Computed values

Q: What does hybrid DFT (HSE06) give for K2Li2PtO4 in C2/m?
A: The lowest Γ-point phonon frequency excluding acoustic modes (imaginary reported as negative) is 85.76 cm-1.

Task: estimate the DFT (PBEsol) result for Zr2PdSb3 in P-4m2 (+3% biaxial strain in the (001) plane).
Answer: lowest Γ-point phonon frequency excluding acoustic modes (imaginary reported as negative) 56.10 cm-1

Task: estimate the DFT (r2SCAN) result for FeMn4 in I4/m (lattice parameters set to FeNi4 values) (remark: doubtful).
Answer: lowest Γ-point phonon frequency excluding acoustic modes (imaginary reported as negative) -375.7 cm-1

Task: estimate the PET-OMat-S+D3(BJ) (machine-learned potential) result for InAl5AsSb5 in P3m1 (at 6 GPa).
Answer: lowest Γ-point phonon frequency excluding acoustic modes (imaginary reported as negative) 18.59 cm-1

Q: What does DFT (r2SCAN) give for ordered In0.2Al0.8P0.2As0.8 in Imm2?
A: The lowest Γ-point phonon frequency excluding acoustic modes (imaginary reported as negative) is 57.20 cm-1.

Task: estimate the DFT (PBEsol) result for In2Si2S3O3 in P1.
Answer: lowest Γ-point phonon frequency excluding acoustic modes (imaginary reported as negative) 58.57 cm-1, average ε∞ 6.138 and zero-frequency electronic refractive index (directional average) 2.478

Q: What does DFT (PBEsol) give for ZnSiAs2 in I-42d (on the lattice of ZnSiP2)?
A: The lowest Γ-point phonon frequency excluding acoustic modes (imaginary reported as negative) is 38.87 cm-1.

Q: What does DFT (PBEsol) give for In4GaP2Sb3 in R3m (-1% biaxial strain in the (0001) plane)?
A: The lowest Γ-point phonon frequency excluding acoustic modes (imaginary reported as negative) is 25.98 cm-1.

Task: estimate the hybrid DFT (HSE06) result for SrCuCl4 in I4/mcm (remark: not the ground state).
Answer: lowest Γ-point phonon frequency excluding acoustic modes (imaginary reported as negative) 53.51 cm-1

Q: What does HSE06+D3 give for LiO2Cl in Cmcm (at 3 GPa)?
A: The lowest Γ-point phonon frequency excluding acoustic modes (imaginary reported as negative) is 44.35 cm-1.

Q: What does DFT (r2SCAN) give for Li2HgSnSeTe3 in Cm (+0.8% uniaxial strain along [010])?
A: The lowest Γ-point phonon frequency excluding acoustic modes (imaginary reported as negative) is 31.64 cm-1.

Task: estimate the DFT (r2SCAN) result for Mo2WB6 in R-3m.
Answer: lowest Γ-point phonon frequency excluding acoustic modes (imaginary reported as negative) 118.4 cm-1